We ran PBEsol ΔSCF on r2SCAN+rVV10 geometries on an O atom (bonded to C and Hf, and to Si of the surface) of intact adsorbed Hf(MeCp)2Me(OMe) on dried amorphous SiO2, with strained, exposed Si and 1.4 free OH per nm² (coverage 0.69 per nm²) (remark: its lab check passed, but had no case like this; one small patch, and a learned potential made the glass; the surface is metastable, as it has a lower form) and found that its O 1s core ionization energy (relative to the vacuum level of the surface with no adsorbate, calibrated using one experimental peak) is 538.44 eV and its O 1s relative binding energy (substrate line set to zero) is 0.27 eV.
When a surface O atom (bonded to 3 Zr, and to Si of the adsorbate; 0.7 Å below the adsorbate-free surface's top heavy atom) beside reacted SiH2I2 (split into SiH2 (on O and Zr), I (on Zr) and I (with no bond to the surface)) on hydroxylated monoclinic ZrO2(-111), with 4.5 bridging OH per nm² (coverage 0.75 per nm²) is calculated with PBEsol ΔSCF on r2SCAN+rVV10 geometries (remark: its lab check passed, but had no case like this; other products may be lower), the O 1s core ionization energy (relative to the vacuum level of the surface with no adsorbate, calibrated using one experimental peak) is 535.82 eV and the O 1s relative binding energy (substrate line set to zero) is 0.99 eV.
We ran HSE06 ΔSCF on r2SCAN+rVV10 geometries on an O atom (bonded to C; 4.1 Å above the adsorbate-free surface's top heavy atom) of intact adsorbed W(CO)6 on bare Si(100), with buckled dimers (p(2×2)) (coverage 0.85 per nm²) (remark: its lab check passed, but had no case like this; at best metastable, as a reacted form is lower; less sure, as electrons probably drifted into a level that the hole pulls down) and found that its O 1s core ionization energy (relative to the vacuum level of the surface with no adsorbate, calibrated using one experimental peak) is 538.93 eV.
When a surface O atom (bonded to 2 Hf, and to Hf of the adsorbate; 0.1 Å below the adsorbate-free surface's top heavy atom; O-Hf 2.14 to 2.15 Å, O-adsorbate Hf 1.98 Å) beside the adsorbed product of the step O-H* + O-Hf(NEtMe)3* → (O)2Hf(NEtMe)2* + HNEtMe (earlier: Hf(NEtMe)4 binds at O-H and loses NEtMe as HNEtMe) on hydroxylated (001) face of monoclinic-phase HfO₂ bearing 7.6 bridging OH groups per square nanometer (0.95 nm⁻² coverage) is calculated with r2SCAN ΔSCF on r2SCAN+rVV10 geometries (remark: its lab check passed, but had no case like this; the product may have lower forms), the O 1s core ionization energy (relative to the vacuum level of the surface with no adsorbate, calibrated using one experimental peak) is 535.89 eV, the O 1s relative binding energy (substrate line set to zero) is 0.59 eV, the O 1s core-level shift excluding final-state screening, relative to the same line of the substrate is 0.46 eV and the final-state relaxation term in BE(O 1s) − BE(substrate O 1s) is 0.13 eV.
When a surface O atom (bonded to H and 2 Al, and to Mg of the adsorbate; 0.1 Å above the adsorbate-free surface's top heavy atom; one of 2 alike) beside the adsorbed product of the step O-H* + MgCp2 → O-Mg(C5H5)* + CpH on hydroxylated α-Al2O3(0001), with 15.3 bridging OH per nm² (coverage 0.73 per nm²) is calculated with r2SCAN ΔSCF on r2SCAN+rVV10 geometries (remark: its lab check passed, but had no case like this; the product may have lower forms), the O 1s core ionization energy (relative to the vacuum level of the surface with no adsorbate, calibrated using one experimental peak) is 536.36 eV, the O 1s relative binding energy (substrate line set to zero) is 2.12 eV, the O 1s core-level shift excluding final-state screening, relative to the same line of the substrate is 1.37 eV and the final-state relaxation term in BE(O 1s) − BE(substrate O 1s) is 0.75 eV.
When an O atom (bonded to C and Hf; one of 4 alike) of gaseous tetrakis(tert-butoxo)hafnium (Hf(OtBu)4) (gas phase, single molecule) is calculated with RPBE ΔSCF on r2SCAN+rVV10 geometries (remark: its lab check passed, but lacked some of these elements), the E_B(O 1s) (E_vac = 0, calibrated to one experimental line) is 536.08 eV and the O 1s chemical shift referenced to the oxygen atom bonded to 2 H in the free H₂O molecule is -3.82 eV.